| crystal | space group | system | theory | ionization potential [eV] |
|---|---|---|---|---|
| rhombohedral GeSi6C | R3m | (11-20) slab, t_film = 3.7 Å | PBEsol | 5.01 |